First-principles data

r2SCAN+SOC run on MAX-phase Ta2GaC, La_Ta defect, 1 in 16 (remark: doubtful: it includes the strain energy of another functional's geometry) finished: energy of substitution = 2.44 eV
PBEsol run on Mn3Al9Si [P63/mmc], Mg substituting for Mn, 1 in 6 (remark: doubtful) finished: energy of substitution = 2.23 eV
r2SCAN+SOC run on Ti5Se8 [C2/m], Br_Se defect (site 3 of 3), 1 in 16 (remark: doubtful: it includes the strain energy of another functional's geometry) finished: energy of substitution = 0.28 eV
r2SCAN run on Ti2W4CN5 [P3m1], B_C defect, 1 in 4 finished: energy of substitution = 1.21 eV
HSE06 run on Ag2In [P-6m2], Sn_In defect (site 1 of 3), 1 in 16 (remark: doubtful: it includes the strain energy of another functional's geometry) finished: energy of substitution = 0.36 eV
PBEsol run on Ag4Al5 [P-1], Pd substituting for Ag (site 1 of 2), 1 in 16 finished: energy of substitution = -1.40 eV
r2SCAN+rVV10 run on Ge2Sb4S3Te5 [Cm], P substituting for S (site 1 of 3), 1 in 9 finished: energy of substitution = 0.83 eV
optB88-vdW run on BaRh6Si4 [P-6m2], Ge_Si defect (9-fold site), 1 in 12 (remark: doubtful: it includes the strain energy of another functional's geometry) finished: energy of substitution = 1.02 eV
HSE06 run on Ba2Nb2O7 [Cmc21], Sn_Nb defect (6-fold site), 1 in 8 finished: energy of substitution = 6.98 eV
PBEsol run on Mg2IrZn2 [C2/c], Au_Zn defect, 1 in 12 finished: energy of substitution = -0.33 eV
r2SCAN run on ScTaFe4 [F-43m], Zr_Ta defect, 1 in 4 finished: energy of substitution = -0.50 eV
PET-OMAD-S (machine-learned potential) run on SnGe3S2Te2 [Pm], Al_Ge defect (next to 1 S), 1 in 12 finished: energy of substitution = -0.68 eV
PBEsol run on Sr2ScRuO6 [R-3], F substituting for O, 1 in 18 (remark: not the ground state; doubtful: two programs disagree under PBEsol) finished: energy of substitution = -1.34 eV
r2SCAN-L run on gamma-CuTi-type TiAg, Zr_Ti defect, 1 in 16 (remark: doubtful: it includes the strain energy of another functional's geometry) finished: energy of substitution = 0.13 eV
HSE06 run on Ca3MgPd8 [R3m], Cd_Ca defect (next to 3 Ca, 1 Mg and 12 Pd), 1 in 12 (remark: doubtful: it includes the strain energy of another functional's geometry) finished: energy of substitution = 1.30 eV
r2SCAN run on Y2CrMoCSi2 [Cm], Mn_Cr defect, 1 in 4 finished: energy of substitution = -0.34 eV
HSE06 run on Zr3GeO8 [I-42m], Ru_Ge defect, 1 in 4 finished: energy of substitution = 3.75 eV
PBEsol run on wolframite-type GaTaO4, Bi_Ta defect, 1 in 8 finished: energy of substitution = 7.51 eV
r2SCAN run on GeSi7 [R-3m], Sb_Si defect (next to 6 Si), 1 in 28 finished: energy of substitution = 0.30 eV
HSE06 run on La9Al3O2 [P-3m1], N_O defect, 1 in 4 finished: energy of substitution = 2.58 eV
HSE06 run on orthorhombic PtSi [Pnma], Fe_Pt defect, 1 in 16 finished: energy of substitution = 1.48 eV
r2SCAN+rVV10+SOC run on CaCu2O3 [Pmmn], Zr_Ca defect, 1 in 8 (remark: doubtful: it includes the strain energy of another functional's geometry) finished: energy of substitution = -2.07 eV
PET-OMat-S (machine-learned potential) run on AlB2 [P6/mmm], As_Al defect, 1 in 18 finished: energy of substitution = 2.92 eV
PET-OMAD-S (machine-learned potential) run on Ir2Si [Pnma], As_Si defect, 1 in 8 finished: energy of substitution = 1.90 eV
PET-OMat-S (machine-learned potential) run on Zn5SSe3Te [R3m], Cl_S defect, 1 in 4 finished: energy of substitution = 0.34 eV
PBEsol run on Co3Sn2Se2 [R-3m], Te_Se defect, 1 in 8 finished: energy of substitution = 1.01 eV
r2SCAN run on Mg6In2N [P4/mmm], Sn substituting for In, 1 in 8 finished: energy of substitution = -0.18 eV
optB88-vdW run on Nb3WSeTe7 [Cm], Ta substituting for Nb (site 2 of 3), 1 in 9 (remark: doubtful: it includes the strain energy of another functional's geometry) finished: energy of substitution = 0.33 eV
r2SCAN run on Ga3AlAs4 [P21], Zn_Ga defect (site 3 of 3), 1 in 12 finished: energy of substitution = 0.50 eV
rSCAN run on CdFeC2O6 [R-3], B_C defect, 1 in 8 (remark: doubtful: it includes the strain energy of another functional's geometry) finished: energy of substitution = -4.62 eV
PET-OMAD-S (machine-learned potential) run on TaIr [Pmma], As substituting for Ir (site 1 of 2), 1 in 12 finished: energy of substitution = 1.43 eV
vdW-DF-cx run on Mg3Nb6O11 [P-3m1], Ba_Mg defect (6-fold site), 1 in 6 (remark: doubtful: it includes the strain energy of another functional's geometry) finished: energy of substitution = 2.42 eV